First-principles data

Task: estimate the transition-state theory on rev-vdW-DF2//r2SCAN+rVV10 result for (2,4-dimethylpentadienyl)(ethylcyclopentadienyl)ruthenium adsorbed on a-Al2O3 with a surface OH coverage of 7.2 per nm² (1.11 nm² of surface per supercell) (remark: not checked against measurements; one patch of a glass that a learned potential made; the slab has a lower form).
Answer: activation energy for molecular desorption from the Arrhenius equation at 250 °C 0.97 eV, lg(k_des/s⁻¹), molecular desorption, T = 150 °C 6.6, lg(k_des/s⁻¹), molecular desorption, T = 250 °C 8.9, lg(k_des/s⁻¹), molecular desorption, T = 350 °C 10.4 and lg(k_des/s⁻¹), molecular desorption, T = 450 °C 11.4

Task: estimate the transition-state theory on r2SCAN+rVV10 result for MoO2Cl2 adsorbed on a full inhibitor layer of (diethylamino)trimethylsilane (bound by SiMe3(NEt2) → C4H10N* + SiC3H9*; 1.3 per nm²), less one molecule per cell, on bare Mo(110) slab (1.54 nm² of surface per supercell) (remark: not checked against measurements; with estimated vibrations).
Answer: activation energy for molecular desorption from the Arrhenius equation at 400 °C 4.74 eV, log10 of the prefactor of molecular desorption in s⁻¹ at 400 °C 18.2, lg(k_des/s⁻¹), molecular desorption, T = 250 °C -27.5, lg(k_des/s⁻¹), molecular desorption, T = 400 °C -17.3 and lg(k_des/s⁻¹), molecular desorption, T = 550 °C -10.9

Q: What does transition-state theory on HSE06-D3(BJ)//r2SCAN+rVV10 give for MoCl5 adsorbed on a full inhibitor layer of ethanol (bound by EtOH + OH* → C2H5O* + H2O; 4.7 per nm²), less one molecule per cell, on a-Ta2O5 with a surface OH coverage of 4.7 per nm² (1.27 nm² of surface per supercell) (remark: not checked against measurements; it binds more strongly between the inhibitors; one patch of a glass that a learned potential made; rates may be too high at low temperature; the slab has a lower form; with estimated vibrations)?
A: The activation energy for molecular desorption from the Arrhenius equation at 400 °C is 1.12 eV, the lg(k_des/s⁻¹), molecular desorption, T = 250 °C is 6.1, the lg(k_des/s⁻¹), molecular desorption, T = 400 °C is 8.5 and the lg(k_des/s⁻¹), molecular desorption, T = 550 °C is 10.0.

Task: estimate the transition-state theory on optB88-vdW//r2SCAN+rVV10 result for RuO4 adsorbed on a full inhibitor layer of hexanethiol (bound by HexSH → C6H13S* + ½ H2; 5.7 per nm²), less one molecule per cell, on bare Ru(0001) slab (1.57 nm² of surface per supercell) (remark: not checked against measurements; with estimated vibrations).
Answer: activation energy for molecular desorption from the Arrhenius equation at 250 °C 3.72 eV, lg(k_des/s⁻¹), molecular desorption, T = 150 °C -26.6, lg(k_des/s⁻¹), molecular desorption, T = 250 °C -18.1 and lg(k_des/s⁻¹), molecular desorption, T = 350 °C -12.4

Task: estimate the transition-state theory on ωB97M-V//r2SCAN+rVV10 result for bis(tert-butylimido)bis(dimethylamido)molybdenum adsorbed on a full inhibitor layer of bis(dimethylamino)dimethylsilane (bound by SiMe2(NMe2)2 + H* → SiC4H12N* + C2H7N; 2.1 per nm²), less one molecule per cell, on amorphous SiO2 with 4.1 OH per nm² (1.45 nm² cell) (remark: not checked against measurements; one patch of a glass that a learned potential made; the reference layer relaxed to a lower form; the slab has a lower form; with estimated vibrations).
Answer: activation energy for molecular desorption from the Arrhenius equation at 250 °C 0.88 eV, lg(k_des/s⁻¹), molecular desorption, T = 150 °C 9.2, lg(k_des/s⁻¹), molecular desorption, T = 250 °C 11.2 and lg(k_des/s⁻¹), molecular desorption, T = 350 °C 12.5

Task: estimate the transition-state theory on ωB97M-V//r2SCAN+rVV10 result for bis(2,4-dimethylpentadienyl)ruthenium adsorbed on a full inhibitor layer of acetic acid (bound by AcOH + NH2* → C2H3O2* + NH3; 4.3 per nm²), less one molecule per cell, on a-Si3N4 slab terminated by NH2 (4.3 nm⁻²) and NH (4.3 nm⁻²) (1.16 nm² of surface per supercell) (remark: not checked against measurements; one patch of a glass that a learned potential made; the slab has a lower form; with estimated vibrations).
Answer: activation energy for molecular desorption from the Arrhenius equation at 250 °C 0.95 eV, lg(k_des/s⁻¹), molecular desorption, T = 150 °C 7.6, lg(k_des/s⁻¹), molecular desorption, T = 250 °C 9.8 and lg(k_des/s⁻¹), molecular desorption, T = 350 °C 11.2

Q: What does transition-state theory on optB88-vdW//r2SCAN+rVV10 give for tetrakis(dimethylamido)hafnium adsorbed on a full inhibitor layer of pivalic acid (bound by tBuCOOH + OH* → C5H9O2* + H2O; 3.3 per nm²), less one molecule per cell, on amorphous HfO2 with 6.7 OH per nm² (1.19 nm² cell) (remark: not checked against measurements; one patch of a glass that a learned potential made; with estimated vibrations)?
A: The activation energy for molecular desorption from the Arrhenius equation at 250 °C is 1.24 eV, the lg(k_des/s⁻¹), molecular desorption, T = 150 °C is 4.3, the lg(k_des/s⁻¹), molecular desorption, T = 250 °C is 7.1 and the lg(k_des/s⁻¹), molecular desorption, T = 350 °C is 9.0.

Q: What does transition-state theory on optB88-vdW//r2SCAN+rVV10 give for butanethiol adsorbed on a-MoO3 with 4.1 OH/nm² (Mo native oxide model) (1.46 nm² of surface per supercell) (remark: not checked against measurements; one patch of a glass that a learned potential made)?
A: The activation energy for molecular desorption from the Arrhenius equation at 250 °C is 0.91 eV, the lg(k_des/s⁻¹), molecular desorption, T = 150 °C is 6.8, the lg(k_des/s⁻¹), molecular desorption, T = 250 °C is 8.9, the lg(k_des/s⁻¹), molecular desorption, T = 350 °C is 10.3 and the lg(k_des/s⁻¹), molecular desorption, T = 450 °C is 11.3.

Q: What does transition-state theory on r2SCAN+rVV10 give for MoCl5 adsorbed on a full inhibitor layer of butylphosphonic acid (bound by BuPO3H2 + OH* → PC4H10O3* + H2O; 1.4 per nm²) on amorphous WO3 with an OH density of 4.1 nm⁻², as a model of native W oxide (1.46 nm² of surface per supercell) (remark: not checked against measurements; one patch of a glass that a learned potential made; with estimated vibrations)?
A: The activation energy for molecular desorption from the Arrhenius equation at 400 °C is 0.86 eV, the log10 of the prefactor of molecular desorption in s⁻¹ at 400 °C is 17.3, the lg(k_des/s⁻¹), molecular desorption, T = 250 °C is 9.0, the lg(k_des/s⁻¹), molecular desorption, T = 400 °C is 10.9 and the lg(k_des/s⁻¹), molecular desorption, T = 550 °C is 12.0.

Task: estimate the transition-state theory on r2SCAN+rVV10 result for tetrakis(dimethylamido)titanium adsorbed on Cu2O(100) with 5.6×10¹⁴ cm⁻² bridging OH (copper native oxide model) (1.43 nm² of surface per supercell) (remark: not checked against measurements).
Answer: activation energy for molecular desorption from the Arrhenius equation at 250 °C 1.07 eV, log10 of the prefactor of molecular desorption in s⁻¹ at 250 °C 18.9, lg(k_des/s⁻¹), molecular desorption, T = 150 °C 6.1, lg(k_des/s⁻¹), molecular desorption, T = 250 °C 8.6, lg(k_des/s⁻¹), molecular desorption, T = 350 °C 10.2 and lg(k_des/s⁻¹), molecular desorption, T = 450 °C 11.4

Q: What does transition-state theory on HSE06-D3(BJ)//r2SCAN+rVV10 give for MoF6 adsorbed on AlN(0001) with 75% of the surface Al atoms bearing NH2 and 25% bearing NH3 (1.00 nm² of surface per supercell) (remark: not checked against measurements; includes a surface proton's move; the polar slab has an unscreened field)?
A: The activation energy for molecular desorption from the Arrhenius equation at 250 °C is 1.47 eV, the lg(k_des/s⁻¹), molecular desorption, T = 150 °C is 1.8, the lg(k_des/s⁻¹), molecular desorption, T = 250 °C is 5.1, the lg(k_des/s⁻¹), molecular desorption, T = 350 °C is 7.4 and the lg(k_des/s⁻¹), molecular desorption, T = 450 °C is 9.0.

Task: estimate the transition-state theory on r2SCAN+rVV10 result for bis(cyclopentadienyl)ruthenium adsorbed on a full inhibitor layer of ethanol (bound by EtOH → C2H5O* + ½ H2; 6.7 per nm²) on bare TiN(100) (1.78 nm² cell) (remark: not checked against measurements; with estimated vibrations).
Answer: activation energy for molecular desorption from the Arrhenius equation at 250 °C 0.39 eV, log10 of the prefactor of molecular desorption in s⁻¹ at 250 °C 16.3, lg(k_des/s⁻¹), molecular desorption, T = 150 °C 11.7 and lg(k_des/s⁻¹), molecular desorption, T = 250 °C 12.6

Task: estimate the transition-state theory on optB88-vdW//r2SCAN+rVV10 result for RuO4 adsorbed on a full inhibitor layer of ethanol (bound by EtOH → C2H5O* + ½ H2; 4.7 per nm²), less one molecule per cell, on bare Cu(111) slab (1.48 nm² of surface per supercell) (remark: not checked against measurements; the inhibitors move aside, over an unknown barrier; with estimated vibrations).
Answer: activation energy for molecular desorption from the Arrhenius equation at 250 °C 2.96 eV, lg(k_des/s⁻¹), molecular desorption, T = 150 °C -18.3, lg(k_des/s⁻¹), molecular desorption, T = 250 °C -11.5 and lg(k_des/s⁻¹), molecular desorption, T = 350 °C -7.0

Task: estimate the transition-state theory on rev-vdW-DF2//r2SCAN+rVV10 result for SiH3Cl adsorbed on clean Si0.5Ge0.5(100)-p(2×2) with buckled dimers (1.22 nm² of surface per supercell) (remark: not checked against measurements; one random arrangement of the alloy).
Answer: activation energy for molecular desorption from the Arrhenius equation at 250 °C 0.31 eV, lg(k_des/s⁻¹), molecular desorption, T = 150 °C 11.5, lg(k_des/s⁻¹), molecular desorption, T = 250 °C 12.2, lg(k_des/s⁻¹), molecular desorption, T = 350 °C 12.7 and lg(k_des/s⁻¹), molecular desorption, T = 450 °C 13.0

Task: estimate the transition-state theory on optB88-vdW//r2SCAN+rVV10 result for HfCl4 adsorbed on a full inhibitor layer of C6H6 (bound by C6H6 → C6H5* + ½ H2; 2.7 per nm²), less one molecule per cell, on bare W(110) (1.48 nm² cell) (remark: not checked against measurements; with estimated vibrations).
Answer: activation energy for molecular desorption from the Arrhenius equation at 250 °C 2.48 eV, lg(k_des/s⁻¹), molecular desorption, T = 150 °C -11.2, lg(k_des/s⁻¹), molecular desorption, T = 250 °C -5.5 and lg(k_des/s⁻¹), molecular desorption, T = 350 °C -1.7